the CCCHO* fragmentation step giving HCO* + C2* on an Mo(111) slab was studied in harmonic transition-state theory on r²SCAN+rVV10//rev-vdW-DF2 (remark: the same calculation in rev-vdW-DF2 missed its lab check on barriers), where its log10 of the forward rate constant in s⁻¹ (200 °C) equals 9.6, its log10 of the forward rate constant in s⁻¹ (300 °C) equals 10.3, its log10 of the forward rate constant in s⁻¹ (400 °C) equals 10.7 and its log10 of the backward rate constant in s⁻¹ (300 °C, per site at unit coverages) equals 9.5.
Within harmonic transition-state theory on optB88-vdW//rev-vdW-DF2, the reaction BOC(CF3)(CHC(CF3)(O))* → hfac* + B* on Rh(111) (hfac: hexafluoroacetylacetonate) (remark: the same calculation in rev-vdW-DF2 missed its lab check on barriers) is found to have a log10 of the forward rate constant in s⁻¹ (200 °C) of -3.4, a log10 of the forward rate constant in s⁻¹ (300 °C) of -0.6, a log10 of the forward rate constant in s⁻¹ (400 °C) of 1.4 and a log10 of the backward rate constant in s⁻¹ (300 °C, per site at unit coverages) of 7.3.
Within harmonic transition-state theory on RPBE//rev-vdW-DF2, H transfer to the surface, BHOC(CH<sub>3</sub>)(CHC(CH<sub>3</sub>)(O))* → BOC(CH<sub>3</sub>)(CHC(CH<sub>3</sub>)(O))* + H*, on Ru(10-15) is found to have a log10 of the forward rate constant in s⁻¹ (200 °C) of 13.0, a log10 of the forward rate constant in s⁻¹ (300 °C) of 13.0, a log10 of the forward rate constant in s⁻¹ (400 °C) of 13.0 and a log10 of the backward rate constant in s⁻¹ (300 °C, per site at unit coverages) of 7.1.
Within harmonic transition-state theory on r²SCAN+rVV10//rev-vdW-DF2, the reaction cyclo[CH(O)CHCHCHCH]* → (Cp)* + O* on Ir(111) (remark: the same calculation in rev-vdW-DF2 missed its lab check on barriers) is found to have a log10 of the forward rate constant in s⁻¹ (200 °C) of 2.1, a log10 of the forward rate constant in s⁻¹ (300 °C) of 4.0, a log10 of the forward rate constant in s⁻¹ (400 °C) of 5.4 and a log10 of the backward rate constant in s⁻¹ (300 °C, per site at unit coverages) of -0.9.